DFT results

* a-HfF4, reaction Hf(acac)2* + 2 F* → Hf vacancy + HfF2(acac)2(g) at a top Hf atom (originally bonded to 6 F), periodic surface cell, 1.39 nm² in area: ωB97M-V//r2SCAN+rVV10 (remark: not checked against measurements; a state may be metastable; one site of one small amorphous model) energy change on desorption of the etch product 3.80 eV
* bixbyite In2O3, N_{i} defect, charge 0, spin 1/2, about C1 symmetry, nucleus: O with 4 In at 2.13 to 2.24 Å, 2.88 Å from the atom with the most spin: HSE06 hybrid DFT ¹⁷O HFC principal value Aii (lowest in magnitude) -2.26 MHz, ¹⁷O HFC principal value Aii (second largest in magnitude) -2.69 MHz, ¹⁷O principal hyperfine coupling constant (largest in magnitude) -11.9 MHz, core-polarisation term of the isotropic ¹⁷O HFCC 2.26 MHz
* monoclinic Ga2O3, Cu_{Ga} defect, most stable geometry for each charge state: HSE06 hybrid DFT (remark: the supercell may bias an open shell's anisotropy; not checked against measurements) shift of the defect formation energy on -1.5% hydrostatic volume change, q = +1, Fermi level pinned at the valence band maximum 15 meV, shift of the defect formation energy on +1.5% hydrostatic volume change, q = +1, Fermi level pinned at the valence band maximum -17 meV, formation energy at -2% (001) biaxial strain relative to the unstrained crystal, charge state +1, Fermi level at the valence band maximum 100 meV, formation energy at +2% (001) biaxial strain relative to the unstrained crystal, charge state +1, Fermi level at the valence band maximum -50 meV, change in defect formation energy at -1% strain under uniaxial stress along [100], charge state +1, Fermi level at the VBM 34 meV, change in defect formation energy at +1% strain under uniaxial stress along [100], charge state +1, Fermi level at the VBM -35 meV
* gaseous Ni(CO)3⁻, doublet, anion of: tricarbonylnickel: ωB97X-D3(BJ) nickel–carbon distance (centre to ligand) 1.768 Å, C–Ni–C interatomic angle 120 deg
* the gas-phase ion-pair formation e⁻ + ZrF2(OH) → ZrF(OH)⁺ + F⁻ + e⁻: CCSD(T)//ωB97X-D3(BJ) (remark: not checked against measurements) thermochemical onset at 0 K 10.33 eV
* aqueous cleavage of the Si-O bond of Si(OH)3-OSi(OH)3 (a cluster model of SiO2) by water (helped by NH4⁺), 1 M etchant, 3 more waters treated explicitly, associative channel: ωB97M-V/C-PCM//B3LYP-D4 (remark: this method missed its lab check) largest free energy barrier at 25 °C measured from the reactants or any preceding minimum 85.4 kJ/mol, log10 of the per-bond transition state theory rate in s⁻¹ at 25 °C in 1 M etchant -2.2
* interstitial H in amorphous In-Ga-Zn-O with an In:Ga:Zn atomic ratio of 1:1:2, realization no. 5 of the 162-atom cell, electron chemical potential at the CBM, atomic reference ½H2: r2SCAN meta-GGA (remark: a learned potential made the glass; the activation energy is too high, to judge by measurements) sum of the lowest formation energy and the long-range migration barrier, charge +1 0.06 eV
* Al3 Sc1 (Pm-3m), freestanding 1.18-nm-thick (111)-oriented thin film, 5 layers of atoms, upper face decorated with ordered hydrogen adatoms (3.5 nm⁻²), J ∥ [10-1], T = 300 K: RPBE on rescaled r2SCAN geometries (remark: not checked against measurements) ballistic-limit G/W 5.00 G₀/nm, ballistic electrical conductance divided by cross-section area 0.324 ×10¹⁵ S/m², area-normalized ballistic conductance relative to bulk 0.577, electrical conductivity normalized to the bulk value for the same constant relaxation time 0.316, ballistic conductance normalised by that of the bare film for the same transport direction 0.947
* ZnO (wurtzite), Sc content 4.17% of cation sites, compensating cation vacancies 2.08% of cation sites, σ = 0, single SQS configuration, Zn45Sc2O48: r2SCAN+rVV10 (remark: this method missed its lab check) ion-clamped dielectric constant perpendicular to c 4.26, electronic dielectric constant along [0001] 4.31
* gas-phase dissociation iPrOH → CH3CHOH + CH3, parent molecule: isopropanol: PBE0-D3(BJ)//ωB97X-D3(BJ) (remark: not checked against measurements) dissociation energy at 0 K 3.51 eV
* amorphous InGaZnO4, Zn atom (bonded to 4 O; 3.40 Å from the defect) at interstitial H (charge +1; as a hydroxyl; nearest metals Ga at 2.3 Å, Zn at 2.6 Å, In at 2.8 Å, In at 2.9 Å and In at 3.0 Å): LAK on r2SCAN geometries (remark: such values missed their lab check; a learned potential made the glass; includes a lasting rearrangement of the glass) electric quadrupole interaction constant C_Q(⁶⁷Zn) 24.3 MHz
* Al cluster with 5 atoms on θ-TaN(0001), the next N sites being fully occupied by NH, most stable 3D or vertical isomer: DFT (PBEsol) (remark: an idealized termination) minimum Al–Al distance within the cluster 2.49 Å, d_min to surface N 1.90 Å, net Bader charge of the cluster 4.35 e, Hirshfeld-partitioned net spin moment on the supported cluster 0.0 Bohr magnetons, adhesion energy of the cluster to the support, without cluster relaxation energy (positive = attractive) 7.51 eV